{"formula": "α-quartz O2Si", "case": "Si-site vacancy, total spin moment of 0 μB in the -2 charge state and 1 μB in the -3 charge state", "xc": "HISS", "remark": "a lower electronic state was found; an unsure charge correction; from an extrapolated curve; such values missed their lab check", "Franck–Condon shift dFC in charge state -3, from the geometry of charge state -2 [eV]": 4.86}
{"formula": "monoclinic HfO2", "case": "Mo interstitial, total magnetic moment 0 μB for q = 0 and 1 μB for q = -1, metastable configuration at q = 0", "xc": "r2SCAN", "remark": "a lower electronic state was found; from an extrapolated curve; such values missed their lab check", "Franck–Condon shift dFC in charge state -1, from the geometry of charge state 0 [eV]": 1.27, "Huang–Rhys factor S for relaxation in charge state -1 from the geometry of charge state 0": 53}
{"formula": "beta-N4Si3", "case": "H interstitial complexed with P on the Si site, total magnetic moment 0 μB for q = +2 and 1 μB for q = +1, metastable configuration at q = +2", "xc": "r2SCAN", "remark": "a lower electronic state was found; it has rearranged away from the named sites; one charge is never the lowest (negative U); the pair isn't bound at some charges; from an extrapolated curve; such values missed their lab check", "Franck–Condon shift dFC in charge state +1, from the geometry of charge state +2 [eV]": 2.73}
{"formula": "Si", "case": "monovacancy complexed with Bi on a lattice site, total spin moment of 1 μB in the 0 charge state and 2 μB in the -1 charge state", "xc": "r2SCAN", "remark": "the spin is unsure; may be a broken-symmetry spin state; such values missed their lab check", "Franck–Condon shift dFC in charge state 0, from the geometry of charge state -1 [eV]": 0.08, "Huang–Rhys factor S for relaxation in charge state 0 from the geometry of charge state -1": 5.6, "energy of the effective phonon mode at charge 0, 1D configuration coordinate for the 0/-1 transition [meV]": 15, "Franck–Condon shift dFC in charge state -1, from the geometry of charge state 0 [eV]": 0.07, "Huang–Rhys factor S for relaxation in charge state -1 from the geometry of charge state 0": 5.4, "energy of the effective phonon mode at charge -1, 1D configuration coordinate for the 0/-1 transition [meV]": 14}
{"formula": "GaN", "case": "Ge on the N site, total spin moment of 2 μB in the +3 charge state and 3 μB in the +2 charge state", "xc": "r2SCAN", "remark": "one charge is never the lowest (negative U); the same atoms are lower as another defect; the spin is unsure; a lower electronic state was found; one charge would lose its carrier to a band; such values missed their lab check", "Franck–Condon shift dFC in charge state +2, from the geometry of charge state +3 [eV]": 2.35}
{"formula": "4H-SiC", "sg": "P63mc", "case": "Cl on C's site next to a vacancy of C, on the hexagonal site of C and the hexagonal site of C, net spin 1 μB at charge +2 and 0 μB at charge +1, in a metastable form at charge +2", "xc": "r2SCAN", "remark": "such values missed their lab check", "Franck–Condon shift dFC in charge state +2, from the geometry of charge state +1 [eV]": 0.46, "Huang–Rhys factor S for relaxation in charge state +2 from the geometry of charge state +1": 10, "energy of the effective phonon mode at charge +2, 1D configuration coordinate for the +2/+1 transition [meV]": 40, "Franck–Condon shift dFC in charge state +1, from the geometry of charge state +2 [eV]": 0.50, "Huang–Rhys factor S for relaxation in charge state +1 from the geometry of charge state +2": 10, "energy of the effective phonon mode at charge +1, 1D configuration coordinate for the +2/+1 transition [meV]": 44}